Calculated properties

When the reaction Mo(N(CH3)2)4* → Mo(CH3NCH2)(N(CH3)2)3* + H* on Mo(110) precovered with 1.7 N(CH3)2 per nm² (surface cell area 1.75 nm²) is calculated with harmonic transition-state theory on r2SCAN+rVV10//rev-vdW-DF2 (remark: the same calculation in rev-vdW-DF2 missed its lab check on clean surfaces' barriers; may be too fast, as any rise to the separated fragments isn't counted), the log10(k_f/s⁻¹) at 200 °C is 9.8, the log10(k_f/s⁻¹) at 300 °C is 10.2, the log10(k_f/s⁻¹) at 400 °C is 10.6 and the decadic logarithm of the reactive sticking coefficient at 300 °C in the absence of blocking by the layer is 0.0.
We ran harmonic transition-state theory on optB88-vdW//rev-vdW-DF2 on the reaction Al(N(CH3)3)* → Al* + N(CH3)3* on Al-terminated θ-CuAl2(001) (remark: the same calculation in rev-vdW-DF2 missed its lab check on barriers) and found that its log10(k_f/s⁻¹) at 200 °C is 9.4, its log10(k_f/s⁻¹) at 300 °C is 10.1, its log10(k_f/s⁻¹) at 400 °C is 10.5 and its log10(k_rev/s⁻¹) at 300 °C, per site at unit coverages is 8.8.
When the elementary step CCHCHCO* + * → CHCHC* + CO* on Rh(111) is calculated with harmonic transition-state theory on r2SCAN+rVV10//rev-vdW-DF2 (remark: the same calculation in rev-vdW-DF2 missed its lab check on barriers; the slab's lower magnetic state isn't used), the log10(k_f/s⁻¹) at 200 °C is 4.3, the log10(k_f/s⁻¹) at 300 °C is 6.0, the log10(k_f/s⁻¹) at 400 °C is 7.2 and the log10(k_rev/s⁻¹) at 300 °C, per site at unit coverages is 0.6.
When the conversion of adsorbed CH3C(O)2CHC(CH2)O and adsorbed oxygen into adsorbed CH3C(O)2CHC(CH)O and adsorbed OH on Ru(10-15) is calculated with harmonic transition-state theory on RPBE//rev-vdW-DF2, the log10(k_f/s⁻¹) at 200 °C, per site at unit coverages is -7.4, the log10(k_f/s⁻¹) at 300 °C, per site at unit coverages is -3.8, the log10(k_f/s⁻¹) at 400 °C, per site at unit coverages is -1.3 and the log10(k_rev/s⁻¹) at 300 °C, per site at unit coverages is 1.0.
We ran harmonic transition-state theory on RPBE//rev-vdW-DF2 on bond scission in adsorbed CH2CH yielding CH2C* + H* on the Ni/Si termination of NiSi(010) (Miller indices for b < a < c) (remark: the barrier may be too low, as DFT didn't follow the whole path) and found that its log10(k_f/s⁻¹) at 200 °C is 3.5, its log10(k_f/s⁻¹) at 300 °C is 5.2, its log10(k_f/s⁻¹) at 400 °C is 6.4 and its log10(k_rev/s⁻¹) at 300 °C, per site at unit coverages is 4.0.
We ran harmonic transition-state theory on RPBE//rev-vdW-DF2 on SiH3N(CH3)2(a) → SiH2N(CH3)2(a) + H(a) on the (110) face of CsCl-prototype RuSi terminated by both Ru and Si (remark: the saddle has no imaginary mode on a rigid slab; it probably has a faster way to split) and found that its log10(k_f/s⁻¹) at 200 °C is 11.8, its log10(k_f/s⁻¹) at 300 °C is 12.0, its log10(k_f/s⁻¹) at 400 °C is 12.2, its log10(k_rev/s⁻¹) at 300 °C, per site at unit coverages is 11.0 and its log10 of the probability of reaction per surface impingement from the gas at 300 °C is -0.1.
When CH3C(C)CH2* → CH3C(C)CH* + H* on Ir(111) is calculated with harmonic transition-state theory on optB88-vdW//rev-vdW-DF2 (remark: the same calculation in rev-vdW-DF2 missed its lab check on barriers), the log10(k_f/s⁻¹) at 200 °C is 5.9, the log10(k_f/s⁻¹) at 300 °C is 7.2, the log10(k_f/s⁻¹) at 400 °C is 8.1 and the log10(k_rev/s⁻¹) at 300 °C, per site at unit coverages is 7.2.
We ran harmonic transition-state theory on RPBE//rev-vdW-DF2 on the reaction CH3NH2* → CH3* + NH2* on Si-terminated TaSi2(10-12) and found that its log10(k_f/s⁻¹) at 200 °C is -1.7, its log10(k_f/s⁻¹) at 300 °C is 1.2, its log10(k_f/s⁻¹) at 400 °C is 3.3, its log10(k_rev/s⁻¹) at 300 °C, per site at unit coverages is -8.1 and its log10 of the probability of reaction per surface impingement from the gas at 300 °C is -12.7.
When the reaction Ti(CH3CH(CH3)O)(NH)* → Ti(CH3CH(CH3)OH)N* on N/Ti-terminated TiN(100) is calculated with harmonic transition-state theory on optB88-vdW//rev-vdW-DF2 (remark: the same calculation in rev-vdW-DF2 missed its lab check on barriers), the log10(k_f/s⁻¹) at 200 °C is -11.5, the log10(k_f/s⁻¹) at 300 °C is -7.3, the log10(k_f/s⁻¹) at 400 °C is -4.3 and the log10 k_r (s⁻¹) for the reverse reaction at 300 °C is 10.9.
When dissociation of adsorbed BBB into adsorbed B2 and an adsorbed B atom on Si-terminated MnP-type RhSi(011) (axes b < a < c) is calculated with harmonic transition-state theory on optB88-vdW//rev-vdW-DF2 (remark: the same calculation in rev-vdW-DF2 missed its lab check on barriers), the log10(k_f/s⁻¹) at 200 °C is 3.1, the log10(k_f/s⁻¹) at 300 °C is 4.8, the log10(k_f/s⁻¹) at 400 °C is 5.9 and the log10(k_rev/s⁻¹) at 300 °C, per site at unit coverages is 11.4.
We ran harmonic transition-state theory on rev-vdW-DF2 on the bond-breaking step that turns adsorbed AlF2I into adsorbed AlFI plus fluorine adatom on Al/Co-terminated CoAl(110) (remark: this method missed its lab check on barriers; a pose with a barely broken bond is lower) and found that its log10(k_f/s⁻¹) at 200 °C is 6.5, its log10(k_f/s⁻¹) at 300 °C is 7.7 and its log10(k_f/s⁻¹) at 400 °C is 8.5.
When the reaction Sc(CH3NCH2)(N(CH3)2)* → Sc(N(CH3)2)* + CH3NCH2* on Al/Sc-terminated Al3Sc(111) is calculated with harmonic transition-state theory on optB88-vdW//rev-vdW-DF2 (remark: the same calculation in rev-vdW-DF2 missed its lab check on barriers), the log10(k_f/s⁻¹) at 200 °C is 1.9, the log10(k_f/s⁻¹) at 300 °C is 3.8, the log10(k_f/s⁻¹) at 400 °C is 5.1 and the log10(k_rev/s⁻¹) at 300 °C, per site at unit coverages is 6.2.
We ran harmonic transition-state theory on rev-vdW-DF2 on the elementary step *Al(N(CH3)2)3Cl → *Al(N(CH3)2)3 + *Cl over the Al-terminated Al3Ta (110) facet (remark: this method missed its lab check on barriers) and found that its log10(k_f/s⁻¹) at 200 °C is 6.3, its log10(k_f/s⁻¹) at 300 °C is 7.6, its log10(k_f/s⁻¹) at 400 °C is 8.5 and its log10(k_rev/s⁻¹) at 300 °C, per site at unit coverages is 3.6.
We ran harmonic transition-state theory on rev-vdW-DF2 on splitting of chemisorbed CHNH into adsorbed CNH and a hydrogen adatom on Si-terminated MoSi2(112) with the tetragonal structure (remark: this method missed its lab check on barriers) and found that its log10(k_f/s⁻¹) at 200 °C is 2.8, its log10(k_f/s⁻¹) at 300 °C is 4.6, its log10(k_f/s⁻¹) at 400 °C is 5.8 and its log10(k_rev/s⁻¹) at 300 °C, per site at unit coverages is 3.4.
When the reaction Ir(C2H4)2* → Ir(C2H4)* + C2H4* on Si-terminated IrSi(011) (axes b < a < c) is calculated with harmonic transition-state theory on rev-vdW-DF2 (remark: this method missed its lab check on barriers; only an estimate, as no saddle converged), the log10(k_f/s⁻¹) at 200 °C is 2.0, the log10(k_f/s⁻¹) at 300 °C is 4.4, the log10(k_f/s⁻¹) at 400 °C is 6.0 and the log10(k_rev/s⁻¹) at 300 °C, per site at unit coverages is 5.4.
When CHNH* → HCN* + H* on W(110) is calculated with harmonic transition-state theory on optB88-vdW//rev-vdW-DF2 (remark: the same calculation in rev-vdW-DF2 missed its lab check on barriers), the log10(k_f/s⁻¹) at 200 °C is 3.7, the log10(k_f/s⁻¹) at 300 °C is 5.4, the log10(k_f/s⁻¹) at 400 °C is 6.5 and the log10(k_rev/s⁻¹) at 300 °C, per site at unit coverages is -2.1.
When the reaction SiCl2N(C(CH3)(NCH(CH3)2))(CH(CH3)2)* → SiClN(C(CH3)(NCH(CH3)2))(CH(CH3)2)* + Cl* on Si-terminated NiSi2(111) is calculated with harmonic transition-state theory on optB88-vdW//rev-vdW-DF2 (remark: the same calculation in rev-vdW-DF2 missed its lab check on barriers), the log10(k_f/s⁻¹) at 200 °C is 8.0, the log10(k_f/s⁻¹) at 300 °C is 8.7, the log10(k_f/s⁻¹) at 400 °C is 9.2 and the log10(k_rev/s⁻¹) at 300 °C, per site at unit coverages is 6.2.
We ran harmonic transition-state theory on rev-vdW-DF2 on AlH(N(CH3)2)* → AlH* + N(CH3)2* on the Al-terminated RuAl(100) surface (remark: this method missed its lab check on barriers) and found that its log10(k_f/s⁻¹) at 200 °C is 2.7, its log10(k_f/s⁻¹) at 300 °C is 4.8, its log10(k_f/s⁻¹) at 400 °C is 6.2 and its log10(k_rev/s⁻¹) at 300 °C, per site at unit coverages is 10.1.
We ran harmonic transition-state theory on r2SCAN+rVV10//rev-vdW-DF2 on the reaction CH2NH2* → CH2NH* + H* on Al/Ni-terminated NiAl(110) (remark: the same calculation in rev-vdW-DF2 missed its lab check on barriers) and found that its log10(k_f/s⁻¹) at 200 °C is 4.1, its log10(k_f/s⁻¹) at 300 °C is 5.6, its log10(k_f/s⁻¹) at 400 °C is 6.8 and its log10(k_rev/s⁻¹) at 300 °C, per site at unit coverages is 4.5.
We ran harmonic transition-state theory on optB88-vdW//rev-vdW-DF2 on the reaction C6H6* → cyclo[CCHCHCHCHCH]* + H* on Al-terminated Al3Ti(110) (remark: the same calculation in rev-vdW-DF2 missed its lab check on barriers) and found that its log10(k_f/s⁻¹) at 200 °C is -2.4, its log10(k_f/s⁻¹) at 300 °C is 0.2, its log10(k_f/s⁻¹) at 400 °C is 2.0, its log10(k_rev/s⁻¹) at 300 °C, per site at unit coverages is 4.0 and its log10 of the probability of reaction per surface impingement from the gas at 300 °C is -10.2.
We ran harmonic transition-state theory on optB88-vdW//rev-vdW-DF2 on the dissociation of adsorbed Al(CH3CH(CH2)CH3)Cl2 into adsorbed Al(CH3CH(CH2)CH3)Cl and Cl on Al/Rh-terminated RhAl(110) (remark: the same calculation in rev-vdW-DF2 missed its lab check on barriers; no saddle was found on the path) and found that its log10(k_f/s⁻¹) at 200 °C is 12.2, its log10(k_f/s⁻¹) at 300 °C is 12.6, its log10(k_f/s⁻¹) at 400 °C is 12.8, its log10(k_rev/s⁻¹) at 300 °C, per site at unit coverages is 12.5 and its log10 of the probability of reaction per surface impingement from the gas at 300 °C is 0.0.
When cyclo[CH(SiCl2)CHCHCHCH]* → cyclo[CH(SiCl)CHCHCHCH]* + Cl* on δ-Ni2Si(100) with Ni termination, lattice axes ordered b < a < c is calculated with harmonic transition-state theory on RPBE//rev-vdW-DF2, the log10(k_f/s⁻¹) at 200 °C is 9.5, the log10(k_f/s⁻¹) at 300 °C is 10.1, the log10(k_f/s⁻¹) at 400 °C is 10.5 and the log10(k_rev/s⁻¹) at 300 °C, per site at unit coverages is 9.5.
We ran harmonic transition-state theory on rev-vdW-DF2 on SiCl(CH3)2* → Si(CH3)2* + Cl* on Ni(111) (remark: this method missed its lab check on barriers) and found that its log10(k_f/s⁻¹) at 200 °C is 12.2, its log10(k_f/s⁻¹) at 300 °C is 12.2, its log10(k_f/s⁻¹) at 400 °C is 12.3 and its log10(k_rev/s⁻¹) at 300 °C, per site at unit coverages is 8.3.
When bond scission in Mo(NH)(CO)3* to give Mo(NH)(CO)2* and CO* on a β-Mo2N(001) slab terminated by Mo and N atoms is calculated with harmonic transition-state theory on r2SCAN+rVV10//rev-vdW-DF2 (remark: the same calculation in rev-vdW-DF2 missed its lab check on barriers; only an estimate, as no saddle converged), the log10(k_f/s⁻¹) at 200 °C is 8.4, the log10(k_f/s⁻¹) at 300 °C is 9.2, the log10(k_f/s⁻¹) at 400 °C is 9.7 and the log10(k_rev/s⁻¹) at 300 °C, per site at unit coverages is 7.3.
We ran harmonic transition-state theory on r2SCAN+rVV10//rev-vdW-DF2 on the reaction SiN(CH3)2* + H* → HN(CH3)2* + Si* on Si/Ti-terminated C54-TiSi2(131) (axes a < b < c) (remark: the same calculation in rev-vdW-DF2 missed its lab check on barriers) and found that its log10(k_f/s⁻¹) at 200 °C, per site at unit coverages is 1.7, its log10(k_f/s⁻¹) at 300 °C, per site at unit coverages is 3.9, its log10(k_f/s⁻¹) at 400 °C, per site at unit coverages is 5.4 and its log10(k_rev/s⁻¹) at 300 °C, per site at unit coverages is 2.3.
We ran harmonic transition-state theory on r2SCAN+rVV10//rev-vdW-DF2 on the reaction W((CH3)3CN)2(CH3NCH2)(N(CH3)2)* → W((CH3)3CN)2(N(CH3)2)* + CH3NCH2* on Si-terminated tetragonal WSi2(112) (remark: the same calculation in rev-vdW-DF2 missed its lab check on barriers; the barrier may be too low, as DFT didn't follow the whole path) and found that its log10(k_f/s⁻¹) at 200 °C is 7.8, its log10(k_f/s⁻¹) at 300 °C is 8.8 and its log10(k_f/s⁻¹) at 400 °C is 9.5.
We ran harmonic transition-state theory on r2SCAN+rVV10//rev-vdW-DF2 on *CH2CH → *CH2C + *H on CoSi2(111) (Si-terminated) (remark: the same calculation in rev-vdW-DF2 missed its lab check on barriers) and found that its log10(k_f/s⁻¹) at 200 °C is 1.4, its log10(k_f/s⁻¹) at 300 °C is 3.6, its log10(k_f/s⁻¹) at 400 °C is 5.2 and its log10(k_rev/s⁻¹) at 300 °C, per site at unit coverages is 8.5.
We ran harmonic transition-state theory on rev-vdW-DF2 on the bond-breaking step that turns adsorbed BBB into adsorbed B2 plus boron adatom on Al/Ir-terminated IrAl(110) (remark: this method missed its lab check on barriers) and found that its log10(k_f/s⁻¹) at 200 °C is 1.3, its log10(k_f/s⁻¹) at 300 °C is 3.3, its log10(k_f/s⁻¹) at 400 °C is 4.8 and its log10(k_rev/s⁻¹) at 300 °C, per site at unit coverages is 5.5.
When the reaction CCCHCHO* + O* → CCCHCO* + OH* on Cu(111) is calculated with harmonic transition-state theory on r2SCAN+rVV10//rev-vdW-DF2 (remark: the same calculation in rev-vdW-DF2 missed its lab check on barriers), the log10(k_f/s⁻¹) at 200 °C, per site at unit coverages is -1.2, the log10(k_f/s⁻¹) at 300 °C, per site at unit coverages is 1.3, the log10(k_f/s⁻¹) at 400 °C, per site at unit coverages is 3.0 and the log10(k_rev/s⁻¹) at 300 °C, per site at unit coverages is 2.3.
We ran harmonic transition-state theory on RPBE//rev-vdW-DF2 on the elementary step CHCHCCHC* + * → CHCCHC* + CH* on Co(0001) and found that its log10(k_f/s⁻¹) at 200 °C is 0.9, its log10(k_f/s⁻¹) at 300 °C is 3.1, its log10(k_f/s⁻¹) at 400 °C is 4.7 and its log10(k_rev/s⁻¹) at 300 °C, per site at unit coverages is 3.7.
We ran harmonic transition-state theory on optB88-vdW//rev-vdW-DF2 on *C2H5 → *CH3CH + *H on NbSi2(10-12) (Si-terminated) (remark: the same calculation in rev-vdW-DF2 missed its lab check on barriers) and found that its log10(k_f/s⁻¹) at 200 °C is 4.8, its log10(k_f/s⁻¹) at 300 °C is 6.2, its log10(k_f/s⁻¹) at 400 °C is 7.2 and its log10(k_rev/s⁻¹) at 300 °C, per site at unit coverages is 6.8.
When the decomposition of adsorbed CH3C(CH3)NH to adsorbed CH3C(CH3)N and adsorbed H on the nitrogen-terminated (10-11) face of ε-TaN is calculated with harmonic transition-state theory on RPBE//rev-vdW-DF2, the log10(k_f/s⁻¹) at 200 °C is 2.3, the log10(k_f/s⁻¹) at 300 °C is 4.3, the log10(k_f/s⁻¹) at 400 °C is 5.7, the log10(k_rev/s⁻¹) at 300 °C, per site at unit coverages is -2.7 and the log10 of the probability of reaction per surface impingement from the gas at 300 °C is -1.0.